{"compound": "Cu2BeSiTe4(211) surface", "space_group": "I-42m", "method": "r²SCAN+rVV10", "surface energy [J/m^2]": 0.55}
{"compound": "HfZr2N(201) surface", "space_group": "C2221", "method": "DFT-r2SCAN", "surface energy [J/m^2]": 1.98}
{"compound": "Li2GeTe3(100) surface", "space_group": "Cmc21", "method": "r²SCAN+rVV10", "surface energy [J/m^2]": 0.28}
{"compound": "TcCo2Ga4(100) surface", "space_group": "P4/mmm", "method": "DFT-r2SCAN", "surface energy [J/m^2]": 1.60}
{"compound": "Bi6TeO12(14-50) surface", "space_group": "R-3", "method": "r²SCAN+rVV10", "surface energy [J/m^2]": 0.49}
{"compound": "Mg2Ag5(201) surface", "space_group": "C2/c", "method": "DFT-r2SCAN", "surface energy [J/m^2]": 0.91}
{"compound": "BiInS3(100) surface", "space_group": "P21/m", "method": "r²SCAN+rVV10", "surface energy [J/m^2]": 0.35}
{"compound": "luzonite-type InGa3P4(310) surface", "method": "r²SCAN+rVV10", "surface energy [J/m^2]": 1.14}
{"compound": "Zn3Al2S6(10-10) surface", "space_group": "R3", "method": "DFT-r2SCAN", "surface energy [J/m^2]": 0.65}
{"compound": "Fe4Ni3(01-1) surface", "space_group": "P-1", "method": "DFT-r2SCAN", "surface energy [J/m^2]": 2.45}
{"compound": "niobium diarsenide (NbAs2)", "space_group": "C2/m", "system": "(40-1) facet", "method": "DFT-r2SCAN", "surface energy [J/m^2]": 1.36}
{"compound": "Hf2RuAl3(20-21) surface", "space_group": "P63/mmc", "method": "DFT-r2SCAN", "surface energy [J/m^2]": 1.96}
{"compound": "Cu2SiSe3(10-12) surface", "space_group": "P31", "method": "r²SCAN+D4", "remark": "may be polar", "surface energy [J/m^2]": 0.55}
{"compound": "Mn3Co3Ga2", "space_group": "Pmmm", "system": "(112) surface", "method": "DFT-r2SCAN", "surface energy [J/m^2]": 1.69}
{"compound": "Sr3GeBr2", "space_group": "C2/m", "system": "(001) surface", "method": "DFT-r2SCAN", "surface energy [J/m^2]": 0.29}
{"compound": "Ga3BO6(211) surface", "space_group": "Pnma", "method": "DFT-r2SCAN", "surface energy [J/m^2]": 1.33}
{"compound": "Sc3Zr2N4(30-1) surface", "space_group": "C2/m", "method": "DFT-r2SCAN", "surface energy [J/m^2]": 1.54}
{"compound": "Ag2CdGeTe2Se2(201) surface", "space_group": "C2", "method": "DFT-r2SCAN", "surface energy [J/m^2]": 0.32}
{"compound": "ZrFe3(111) surface", "space_group": "Pm-3m", "method": "DFT-r2SCAN", "surface energy [J/m^2]": 1.75}
{"compound": "ScHf6N(11-1) surface", "space_group": "C2/c", "method": "DFT-r2SCAN", "surface energy [J/m^2]": 2.05}
{"compound": "Mg3Fe8Cd(01-18) surface", "space_group": "R3m", "method": "DFT-r2SCAN", "surface energy [J/m^2]": 1.64}
{"compound": "Ca9Ge3O2", "space_group": "P-3m1", "system": "(01-12) surface", "method": "DFT-r2SCAN", "surface energy [J/m^2]": 0.65}
{"compound": "Nb", "space_group": "Im-3m", "system": "(211) surface", "measured": "Nb (Im-3m): mean surface energy 2.1 J/m² (high temperature, printed temperature unit doubtful)", "method": "DFT-r2SCAN", "surface energy [J/m^2]": 2.53}
{"compound": "Sr2Rh12Sn7(10-10) surface", "space_group": "P-6", "method": "DFT-PBEsol", "surface energy [J/m^2]": 1.32}
{"compound": "Sc2Hf3Ge4", "space_group": "Pnma", "system": "(100) surface", "method": "DFT-r2SCAN", "surface energy [J/m^2]": 1.62}
{"compound": "Ti5N2", "space_group": "C2/c", "system": "(31-1) surface", "method": "DFT-r2SCAN", "surface energy [J/m^2]": 2.52}
{"compound": "ZnInAlO4(010) surface", "space_group": "Cmcm", "method": "DFT-r2SCAN", "surface energy [J/m^2]": 1.30}
{"compound": "Zr6Ge2O", "space_group": "P4/mnc", "system": "(100) surface", "method": "DFT-r2SCAN", "surface energy [J/m^2]": 1.66}
{"compound": "Zr8Al(301) surface", "space_group": "I4/mmm", "method": "DFT-r2SCAN", "surface energy [J/m^2]": 1.65}
{"compound": "pyrochlore yttrium pyrogermanate(331) surface", "space_group": "Fd-3m", "method": "DFT-r2SCAN", "remark": "may be polar", "surface energy [J/m^2]": 1.62}
{"compound": "RbIrS2(10-14) surface", "space_group": "R-3m", "method": "r²SCAN+rVV10", "surface energy [J/m^2]": 0.68}
{"compound": "Ba2Mn2Bi2O(11-20) surface", "space_group": "P63/mmc", "method": "r²SCAN+rVV10", "surface energy [J/m^2]": 0.82}